Computed values

Task: estimate the r²SCAN+rVV10 result for a free-standing (001) film of 6 cation layers cut from monoclinic (P21/c) ZrO2 (with 3 H2O taken up on each face per 27 Å² cell) (remark: not checked against measurements).
Answer: mean cation–anion bond length in cation layer 1 (numbered from the surface, average of the two faces) 2.155 Å, mean cation–anion bond length in cation layer 2 (numbered from the surface, average of the two faces) 2.145 Å and mean cation–anion bond length in cation layer 3 (numbered from the surface, average of the two faces) 2.144 Å

Task: estimate the LAK on r²SCAN geometries result for an O atom (bonded to 2 Ga and 2 Zn at 1.89 to 2.21 Å) in amorphous Ga-Zn-O with Ga:Zn = 1:2 (pristine, quenched model 7) (remark: such values missed their lab check; a learned potential made the glass).
Answer: ¹⁷O C_Q -3.06 MHz

Task: estimate the HSE06 result for the complex formed by O on the N site and a B vacancy in boron nitride (BN) [F4̄3m] (charge +1, spin 3/2, about C3v symmetry, nucleus: B with 4 N at 1.56 Å, 3.82 Å from the atom with the most spin, mean of 6 alike) (remark: a state with opposed spins is lower; not HSE06's ground state).
Answer: boron-11 quadrupole coupling constant (QCC) 0.08 MHz, spin density integrated over the atom's Voronoi cell 0.005 electrons, integrated s spin density inside the atomic PAW sphere 0.001 electrons and site-projected net spin of p character (PAW sphere) 0.004 electrons

Q: What does r²SCAN with a full core hole give for an O atom (of a hydroxyl; neighbours Zn at 2.02 Å (which has 4 O), Zn at 2.03 Å (4 O), Zn at 2.08 Å (4 O); H at 0.997 Å; 1.0 Å from the defect) at interstitial H (charge +1; as a hydroxyl; nearest metals Zn at 2.3 Å, Zn at 2.4 Å, Zn at 2.6 Å, In at 2.8 Å and Zn at 3.0 Å) in In-Ga-Zn oxide (amorphous, 5:1:3 metal atomic ratio) (spectral broadening 1 eV, measured ZnO peak used as the energy calibration standard) (remark: such values missed their lab check; a learned potential made the glass)?
A: The O K-edge absorption onset at a cross section of 0.25 Mb is 533.97 eV, the centroid energy of the O K-edge absorption spectrum between 528 and 548 eV is 539.47 eV, the oxygen K-edge absorption peak energy (1st of 2 peaks) is 535.7 eV and the photon energy of O K-edge absorption peak 2 of 2 is 538.3 eV.

Q: What does PBEsol ΔSCF on r²SCAN+rVV10 geometries give for a C atom (in C3H9O4Si; bonded to 3 H and Si) of the adsorbed product of the step O-SiHMe(OEt)* + O3 → O-SiMe(OEt)(OOOH)* (earlier: SiHMe(OEt)2 binds at O-H and loses OEt as EtOH) on low-cristobalite SiO₂ (101) facet terminated by single silanols at 4.9/nm² (coverage = 0.61/nm2) (remark: not checked against measurements; the product may have lower forms)?
A: The core-level C 1s binding-energy shift (relative to C bonded to 3 H and Si in gaseous SiHMe(OEt)2) is 0.34 eV.

Task: estimate the HSE06 result for the complex formed by Ge on the Si site and P on the Si site in β-silicon nitride (net spin moment: 1 μB for charge 0, 0 μB for charge -1, metastable defect configuration for charge -1) (remark: one charge is never the lowest (negative U)).
Answer: trap level Et − Ev (0/−) 4.30 eV and trap depth Ec − Et (0/−) 1.47 eV

Task: estimate the r²SCAN+rVV10 result for single-layer α-In₂Se₃-structured In₂SeTe₂ with atomic planes Se/In/Te/In/Te from the bottom up (homogeneous switching, fixed lattice constants, start: fourfold cation beneath, sixfold above, s = all-atom path length, polar state with fourfold cation beneath) (remark: not checked against measurements; rough, as the gap is nearly or fully closed).
Answer: vacuum-to-vacuum electrostatic potential step (top minus bottom, s = 0.4 Å) -0.81 V, vacuum-to-vacuum electrostatic potential step (top minus bottom, s = 0.81 Å) -0.75 V, vacuum-to-vacuum electrostatic potential step (top minus bottom, s = 1.22 Å) -0.64 V, vacuum-to-vacuum electrostatic potential step (top minus bottom, s = 1.62 Å) -0.48 V, vacuum-to-vacuum electrostatic potential step (top minus bottom, s = 2.03 Å) -0.26 V and vacuum-to-vacuum electrostatic potential step (top minus bottom, s = 2.44 Å) 0.03 V

Q: What does PBEsol on HSE06 geometries give for the complex formed by Al on the Ga site and Mg on the Ga site in monoclinic gallium(III) oxide (charge 0, spin 1/2, on the Ga site with 6 O at a mean 2.00 Å and the Ga site with 6 O at a mean 2.00 Å, about C1 symmetry, nucleus: Ga with 4 O at 1.81 to 1.86 Å, 3.23 Å from the atom with the most spin) (remark: the isotropic part lacks core polarization)?
A: The A_iso(⁶⁹Ga) is -20.2 MHz and the ⁶⁹Ga anisotropic hyperfine parameter b (A∥ = a + 2b) is 0.71 MHz.

Q: What does PBEsol at r²SCAN's lattice give for the complex formed by Ga on the Al site and the H interstitial in θ-aluminum oxide [C2/m] (charge +1, C1 symmetry, local vibrational mode: the highest of 3, mainly a stretch of O-H) (remark: rough, as the stretch pulls hard on its neighbours)?
A: The ω_harm (100-site cell, 1 k-point) is 1395 cm^-1.

Task: estimate the LAK on r²SCAN geometries result for an O atom (bonded to 3 In and 1 Zn at 2.06 to 2.16 Å) in amorphous In-Zn-O with In:Zn = 2:1 (pristine, quenched model 5) (remark: such values missed their lab check; a learned potential made the glass).
Answer: ¹⁷O C_Q 2.06 MHz

Task: estimate the r²SCAN+rVV10 result for initially bare ZrN(100), after adsorbing 7.2 F per nm² (0.84 nm² cell).
Answer: Φ 6.22 eV and Δφ vs. the unmodified surface 3.94 eV

Task: estimate the PBE0-D3(BJ) on r²SCAN+rVV10 geometries result for the reaction Al-O + H2 → Al-H + H-O of one molecule with one Al-O bond in amorphous HfAl₂O₅ network (a single typical 1.82 Å bond between the attacked Al (bound to 5 O) and the leaving O (bound to 3 Al, angles to the bond 98° and 132°)) (remark: a learned potential made the glass; the attacked bond doesn't fully break).
Answer: calculated HOMO–LUMO gap of the transition-state cell at Γ 6.18 eV and calculated Eg(Γ) of the product cell 6.18 eV

Q: What does HISS give for the complex formed by Bi on a lattice site and the C interstitial in silicon (Si) (N↑ − N↓ equivalent to 1 μB at q = 0 and 0 μB at q = -1)?
A: The configuration coordinate displacement ΔQ for the 0/-1 transition is 1.04 amu^½ Å and the max. atomic displacement, 0/-1 is 0.10 Å.

Q: What does rev-vdW-DF2//r²SCAN+rVV10 give for the etch step *Ge + *OH + HCl(g) → *Ge-Cl + H2O(g) (HCl turning OH into H2O; once the site has reacted with 1 HCl) on rutile-structured GeO₂ (110) surface without adsorbates (1.07 nm² surface cell) (remark: not checked against measurements; a better way to the gas may need less; sensitive to the slab's thickness)?
A: The overall Ea (max. rise from any state to a later one, incl. desorption) is 2.01 eV.

Task: estimate the RPBE//rev-vdW-DF2 result for the reaction Ti(CH3)2(Cp)* → Ti(CH3)2* + (Cp)* on Si-terminated TiSi(210) (axes b < c < a) (remark: DFT didn't follow the whole path).
Answer: activation energy (Ea) relative to the adsorbed reactant state 1.17 eV

Task: estimate the r²SCAN + transition-state theory with a kT/h prefactor result for O vacancy near the amorphous HfO₂/amorphous SiO₂ interface (model 2) (1.2 Å into the amorphous SiO2 from interface 1, total charge 0, reaction: Si-Si + H2 → Si-H + H-Si) (remark: one path at one site in one model; an end point may not be fully relaxed; may include a change elsewhere in the stack; the products have a lower arrangement; not checked against measurements).
Answer: base-10 logarithm of the reverse rate constant (s⁻¹) including zero-point energy at 125 °C -10.5 and base-10 logarithm of the reverse rate constant (s⁻¹) including zero-point energy at 400 °C -0.7

Task: estimate the HISS result for Hf on Si's site near the interface of SiO2 on Si(001) (model 3) (1.7 Å into the amorphous SiO2 from interface 2, at a site bonded to 4 O, Fermi level at the VBM of Si, against hcp Hf and Si) (remark: one site in one model; a hybrid's energy for a metal is a doubtful reference; not checked against measurements).
Answer: defect formation energy E_f for q = 0 -1.17 eV

Task: estimate the r2SCAN result for hydrogen interstitial near the heterointerface of an amorphous La₂O₃ film on amorphous SiO₂ (host a-SiO₂, depth from interface 2: 3.5 Å, bonded neighbors: 1 O at q = +1, 1 Si at q = -1) (remark: one site in one model; includes a wider rearrangement of the stack; its depth differs with its charge; the same calculation in HSE06 missed its lab check).
Answer: Hubbard U of the defect level, U_eff, with q = 0 as the middle charge state -2.86 eV

Task: estimate the DD-PBE0 on r²SCAN geometries result for one excess Mo atom in hydrogenated a-SiCN at 21 at.% H (cell average, taking the minimum-energy configuration from each cell) (remark: not checked against measurements; the glass is a bond-switching model; the guest binds to a flaw of the glass in some cells).
Answer: trap level Et − Ev (3+/+) 0.88 eV and trap level Et − Ev (+/0) 1.22 eV

Task: estimate the r²SCAN + one-dimensional multiphonon theory with HSE06 coupling result for F on the C site in 3C-silicon carbide (N↑ − N↓ equivalent to 0 μB at q = +3 and 1 μB at q = +2) (remark: other routes probably dominate; the repulsion is overstated; such values missed their lab check badly, and real capture can be far faster).
Answer: hole capture cross section by direct multiphonon emission at room temperature for the defect in charge state +2 1.6e-22 cm²

Q: What does r2SCAN give for an O atom (bonded to 3 In; 3.30 Å from the defect) at an O vacancy with one H 2.5 Å away (charge -1; as H on metal; the missing O was bonded to 1 In and 2 Zn; the metals nearest to the vacant site are Zn at 1.2 Å, In at 1.9 Å, Zn at 2.8 Å, Ga at 3.1 Å and Ga at 3.4 Å) in reduced-density amorphous InGaZnO₄ (ρ = 5.24 g cm⁻³) (remark: not checked against measurements; a learned potential made the glass; metals trap two of the electrons, and in HSE06 such forms are almost never as stable as charge +1; without the cell's charged background, about 0.2 eV higher per unit of positive charge; with the core hole its sign may differ)?
A: The initial-state contribution to the O 1s binding energy shift from the average over O atoms in the defect-free film is -0.40 eV and the initial-state contribution to the O 1s binding energy shift, referenced to the same atom with no defect present is -0.07 eV.

Q: What does r²SCAN+rVV10 give for a surface O atom (bonded to H and Zn, and to In of the adsorbate; 0.6 Å above the adsorbate-free surface's top heavy atom) beside the adsorbed product of the step O-In(NMe2)2* + H2O → O-In(NMe2)(OH)* + HNMe2 (earlier: In(NMe2)3 monomer binds at O-H and loses NMe2 as HNMe2) on ZnO(0001) (wurtzite, hydroxylated, 5.6 bridging OH/nm²) (coverage = 0.92/nm2) (remark: the slab has an unscreened polarization field; the product may have lower forms)?
A: The d(O–H) is 0.96 Å, the d(O–Zn) is 1.97 Å and the O(surface)-In(adsorbate) bond distance is 2.14 Å.

Task: estimate the transition-state theory on r²SCAN+rVV10 result for a B adatom on Mo(100) (remark: this method missed its lab check on barriers; the slab's magnetism may be an artefact; the prefactor is assumed, and may be tenfold off).
Answer: rate constant k_hop(25 °C) per path, easiest direction 1.8e-18 s⁻¹, rate constant k_hop(100 °C) per path, easiest direction 3.1e-12 s⁻¹, rate constant k_hop(250 °C) per path, easiest direction 4.3e-05 s⁻¹ and rate constant k_hop(400 °C) per path, easiest direction 0.42 s⁻¹

Task: estimate the ωB97M-V/SMD//B3LYP-D4 result for rupture of the Si–O bond of Si(OSiH₃)₂F-OSiH₃ (a molecular model of SiO₂) by F⁻-assisted water attack in aqueous medium (associative pathway, 3 additional explicit waters, etchant concentration 1 mol/L) (remark: this method missed its lab check).
Answer: Gibbs free energy of the fourth intermediate (adduct) relative to the separated reactants at 25 °C 39.6 kJ mol⁻¹ and Gibbs free energy of the fourth transition state (Si-O bond cleavage) relative to the separated reactants at 25 °C 46.3 kJ mol⁻¹

Q: What does r²SCAN ΔSCF on r²SCAN+rVV10 geometries give for a Cl atom (bonded to Zr; one of 3 alike) of intact adsorbed ZrCl4 on fluorinated monoclinic HfO₂(1̄11) surface (18.3 F/nm²) (coverage = 0.76/nm2) (remark: not checked against measurements; the surface is metastable, as it has a lower form; partly dissociated, with a bond stretched by over 18%)?
A: The Cl 2p3/2 binding energy minus that of Cl bonded to Zr in gaseous ZrCl₄ is -1.35 eV, the Cl 2p3/2 BE shift, initial-state part (reference: Cl bonded to Zr in gas-phase ZrCl₄) is -0.40 eV and the final-state component ΔE_final of the Cl 2p3/2 shift from Cl bonded to Zr in ZrCl₄ gas is -0.95 eV.

Task: estimate the PBEsol on r²SCAN geometries result for Ge diffusing by the vacancy mechanism in platinum dialuminide (PtAl₂) [Fm3̄m] (substituting for Al, as a complex with a vacant Al site) (remark: not checked against measurements).
Answer: vacancy–solute binding energy, positive for attraction 0.17 eV

Q: What does HSE06 give for Pt on the Ga site in gallium(III) phosphide (GaP) (charge -2, spin 1/2, about Cs symmetry, nucleus: P with 1 Pt at 2.32 Å and 3 Ga at 2.33 to 2.34 Å, 2.32 Å from the atom with the most spin) (remark: the isotropic part lacks core polarization)?
A: The isotropic ³¹P hyperfine coupling constant is 437 MHz and the dipolar ³¹P hyperfine coupling T (A∥ = A_iso + 2T) is 53.4 MHz.

Q: What does DD-RSH-CAM + a hydrogenic model with r²SCAN's band mass give for Be on the Bi site in rhombohedral bismuth(III) telluride (remark: spin-orbit coupling matters here, and is left out; this method missed its lab check)?
A: The trap level Et − Ev (0/−) is 0.00 eV and the trap depth Ec − Et (0/−) is 0.70 eV.

Q: What does PBE0-D3(BJ)/SMD//B3LYP-D4 give for aqueous Si-O scission with F⁻ as the etching species (Si(OSiH₃)₃-OH cluster for SiO₂) (associative pathway, 3 additional explicit waters, etchant concentration 1 mol/L) (remark: this method missed its lab check; the change with temperature is unreliable)?
A: The log10 of the Eyring rate constant per bond (s⁻¹) at 80 °C and 1 M etchant is -2.9.

Q: What does r2SCAN give for an Y atom dissolved interstitially in amorphous Ta₄N (relaxation started from the biggest holes in the network, averaged over sites) (remark: not checked against measurements; a learned potential made the glass)?
A: The incorporation energy with respect to bulk Y is 1.31 eV.

Task: estimate the r²SCAN+rVV10 result for the band of the antisymmetric C-H stretch of CH3 bonded to C (the higher in wavenumber of 2 such; 2 modes per cell) at the reacting site after the step Ru(dmbd)(CO)3 → Ru(dmbd)(CO)2* + CO* (dmbd = 2,3-dimethylbutadiene) on bare W(110) (1.1 nm² cell) (remark: not checked against measurements; the product may have lower forms).
Answer: out-of-plane IR intensity per cell 0.9 km/mol

Task: estimate the r²SCAN ΔSCF on r²SCAN+rVV10 geometries result for a Cl atom (bonded to Ti of the surface; one of 2 alike) of reacted SiCl2 (split into Si (on Si and Ti) and 2 × Cl (on Ti)) on pristine C54 TiSi₂(001) (coverage = 0.64/nm2) (remark: not checked against measurements; the thin slab distorts; the surface is metastable, as it has a lower form; other products may be lower).
Answer: Cl 2p3/2 binding energy shift relative to Cl bonded to Si in gas-phase SiCl₂ (work function of the adsorbate-free surface added) -4.41 eV, Cl 2p3/2 BE shift, initial-state part (adsorbate-free surface WF added, reference: Cl bonded to Si in gas-phase SiCl₂) -1.75 eV and Cl 2p3/2 BE shift due to final-state effects, referenced to Cl bound to Si in SiCl₂ vapor (WF of the adsorbate-free surface added to the BE) -2.66 eV